Calculated properties

crystal; space group; method; result
Au15Ba2Sn2; R-3m, No. 166; r²SCAN; "average volume of barium atoms by Bader partitioning 24.2 Å³; average volume of gold atoms by Bader partitioning 20.6 Å³; average volume of tin atoms by Bader partitioning 21.7 Å³"
quadruple perovskite Co4Cu3O12Y; -; r²SCAN+U; "average volume of yttrium atoms by Bader partitioning 11.1 Å³; average volume of copper atoms by Bader partitioning 8.4 Å³; average volume of cobalt atoms by Bader partitioning 6.9 Å³; average volume of oxygen atoms by Bader partitioning 9.5 Å³"
Nb4Pd3Se12; C2/m, No. 12; r²SCAN+rVV10; "average volume of palladium atoms by Bader partitioning 17.1 Å³; average volume of niobium atoms by Bader partitioning 13.1 Å³; average volume of selenium atoms by Bader partitioning 26.4 Å³"
AlFe3Rh12; P4/mmm, No. 123; r²SCAN; "average volume of iron atoms by Bader partitioning 9.9 Å³; average volume of rhodium atoms by Bader partitioning 15.1 Å³; average volume of aluminum atoms by Bader partitioning 5.3 Å³"
As2BaMg; Fmm2, No. 42; r²SCAN+rVV10; "average volume of barium atoms by Bader partitioning 28.0 Å³; average volume of magnesium atoms by Bader partitioning 6.5 Å³; average volume of arsenic atoms by Bader partitioning 36.8 Å³"
Na2NiSe2; Cmc21, No. 36; r²SCAN; "average volume of sodium atoms by Bader partitioning 9.9 Å³; average volume of nickel atoms by Bader partitioning 17.0 Å³; average volume of selenium atoms by Bader partitioning 34.6 Å³"
AgCu2GeS4; I-42m, No. 121; r²SCAN; "average volume of silver atoms by Bader partitioning 20.4 Å³; average volume of copper atoms by Bader partitioning 13.5 Å³; average volume of germanium atoms by Bader partitioning 13.3 Å³; average volume of sulfur atoms by Bader partitioning 23.4 Å³"
In2LaNi4Y2; C2/m, No. 12; r²SCAN; "average volume of lanthanum atoms by Bader partitioning 23.2 Å³; average volume of yttrium atoms by Bader partitioning 16.6 Å³; average volume of nickel atoms by Bader partitioning 18.9 Å³; average volume of indium atoms by Bader partitioning 24.2 Å³"
La2NiO6Pd; C2/m, No. 12; r²SCAN+U; "average volume of lanthanum atoms by Bader partitioning 17.6 Å³; average volume of nickel atoms by Bader partitioning 8.1 Å³; average volume of palladium atoms by Bader partitioning 10.5 Å³; average volume of oxygen atoms by Bader partitioning 11.4 Å³"
Ba10Cu5O17; P-1, No. 2; r²SCAN; "average volume of barium atoms by Bader partitioning 23.5 Å³; average volume of copper atoms by Bader partitioning 10.5 Å³; average volume of oxygen atoms by Bader partitioning 13.8 Å³"
Al3Ca2Rh; R-3m, No. 166; r²SCAN; "average volume of calcium atoms by Bader partitioning 13.7 Å³; average volume of rhodium atoms by Bader partitioning 30.1 Å³; average volume of aluminum atoms by Bader partitioning 20.0 Å³"
Cu2Au3In; Cmmm; r²SCAN; "average volume of copper atoms by Bader partitioning 11.4 Å³; average volume of gold atoms by Bader partitioning 19.5 Å³; average volume of indium atoms by Bader partitioning 15.8 Å³"
Ti2Zn3Ga; Pmm2; r²SCAN; "average volume of titanium atoms by Bader partitioning 11.8 Å³; average volume of zinc atoms by Bader partitioning 16.2 Å³; average volume of gallium atoms by Bader partitioning 17.8 Å³"
LaPS; Pnma, No. 62; r²SCAN; "average volume of lanthanum atoms by Bader partitioning 20.4 Å³; average volume of phosphorus atoms by Bader partitioning 23.1 Å³; average volume of sulfur atoms by Bader partitioning 26.6 Å³"
N8Sc3Ta3Ti; R-3m, No. 166; r²SCAN; "average volume of scandium atoms by Bader partitioning 8.7 Å³; average volume of titanium atoms by Bader partitioning 7.2 Å³; average volume of tantalum atoms by Bader partitioning 10.5 Å³; average volume of nitrogen atoms by Bader partitioning 12.8 Å³"
BaCoO8V2; P-3, No. 147; r²SCAN+U; "average volume of barium atoms by Bader partitioning 23.6 Å³; average volume of cobalt atoms by Bader partitioning 6.5 Å³; average volume of vanadium atoms by Bader partitioning 7.6 Å³; average volume of oxygen atoms by Bader partitioning 14.7 Å³"
Cr2O8ScTl; P-3m1, No. 164; r²SCAN; "average volume of thallium atoms by Bader partitioning 28.0 Å³; average volume of scandium atoms by Bader partitioning 8.4 Å³; average volume of chromium atoms by Bader partitioning 7.3 Å³; average volume of oxygen atoms by Bader partitioning 17.4 Å³"
FeGa2Nb6; P-62m, No. 189; r²SCAN; "average volume of niobium atoms by Bader partitioning 16.4 Å³; average volume of iron atoms by Bader partitioning 15.8 Å³; average volume of gallium atoms by Bader partitioning 17.9 Å³"
CaS7Y4; Cm, No. 8; r²SCAN; "average volume of calcium atoms by Bader partitioning 13.0 Å³; average volume of yttrium atoms by Bader partitioning 14.6 Å³; average volume of sulfur atoms by Bader partitioning 29.5 Å³"
hemimorphite (Zn4Si2O7(OH)2·H2O); -; r²SCAN; "average volume of zinc atoms by Bader partitioning 10.9 Å³; average volume of hydrogen atoms by Bader partitioning 2.4 Å³; average volume of silicon atoms by Bader partitioning 2.8 Å³; average volume of oxygen atoms by Bader partitioning 17.1 Å³"
C12H8Cl3NO2S; P-1, No. 2; r²SCAN+rVV10; "average volume of carbon atoms by Bader partitioning 10.6 Å³; average volume of hydrogen atoms by Bader partitioning 5.7 Å³; average volume of oxygen atoms by Bader partitioning 17.9 Å³; average volume of nitrogen atoms by Bader partitioning 13.5 Å³; average volume of sulfur atoms by Bader partitioning 5.5 Å³; average volume of chlorine atoms by Bader partitioning 30.2 Å³"
AlAu2CaSi; I-4m2, No. 119; r²SCAN; "average volume of calcium atoms by Bader partitioning 14.1 Å³; average volume of gold atoms by Bader partitioning 30.0 Å³; average volume of aluminum atoms by Bader partitioning 7.7 Å³; average volume of silicon atoms by Bader partitioning 16.4 Å³"
B2CaHfO6; R-3, No. 148; r²SCAN; "average volume of calcium atoms by Bader partitioning 12.0 Å³; average volume of hafnium atoms by Bader partitioning 9.9 Å³; average volume of boron atoms by Bader partitioning 1.5 Å³; average volume of oxygen atoms by Bader partitioning 14.6 Å³"
KNbO7Se2; Cmc21, No. 36; r²SCAN+rVV10; "average volume of potassium atoms by Bader partitioning 19.4 Å³; average volume of niobium atoms by Bader partitioning 9.1 Å³; average volume of selenium atoms by Bader partitioning 14.1 Å³; average volume of oxygen atoms by Bader partitioning 15.0 Å³"
BaSrNb4O12 (SBN50); P4/mmm, No. 123; r²SCAN; "average volume of barium atoms by Bader partitioning 20.6 Å³; average volume of strontium atoms by Bader partitioning 15.9 Å³; average volume of niobium atoms by Bader partitioning 8.9 Å³; average volume of oxygen atoms by Bader partitioning 14.5 Å³"
Nb2Fe3Ni; P63/mmc; r²SCAN; "average volume of niobium atoms by Bader partitioning 14.6 Å³; average volume of iron atoms by Bader partitioning 12.5 Å³; average volume of nickel atoms by Bader partitioning 12.9 Å³"
CaO6RuSn; P-31c, No. 163; r²SCAN; "average volume of calcium atoms by Bader partitioning 12.3 Å³; average volume of tin atoms by Bader partitioning 10.2 Å³; average volume of ruthenium atoms by Bader partitioning 9.4 Å³; average volume of oxygen atoms by Bader partitioning 14.4 Å³"
CdO6Sb2; P-31m, No. 162; r²SCAN; "average volume of cadmium atoms by Bader partitioning 14.8 Å³; average volume of antimony atoms by Bader partitioning 9.0 Å³; average volume of oxygen atoms by Bader partitioning 13.8 Å³"
Ba7Pt3Sr; Cm, No. 8; r²SCAN+rVV10; "average volume of barium atoms by Bader partitioning 49.1 Å³; average volume of strontium atoms by Bader partitioning 39.9 Å³; average volume of platinum atoms by Bader partitioning 44.8 Å³"
TcP3; Pnma; r²SCAN; "average volume of technetium atoms by Bader partitioning 14.6 Å³; average volume of phosphorus atoms by Bader partitioning 15.7 Å³"
Ba2InS5Y; Cmc21, No. 36; r²SCAN+rVV10; "average volume of barium atoms by Bader partitioning 25.9 Å³; average volume of yttrium atoms by Bader partitioning 14.7 Å³; average volume of indium atoms by Bader partitioning 18.0 Å³; average volume of sulfur atoms by Bader partitioning 30.8 Å³"
CrMo2Se4Te2; Pc, No. 7; r²SCAN+rVV10; "average volume of chromium atoms by Bader partitioning 11.8 Å³; average volume of molybdenum atoms by Bader partitioning 14.2 Å³; average volume of tellurium atoms by Bader partitioning 30.1 Å³; average volume of selenium atoms by Bader partitioning 24.9 Å³"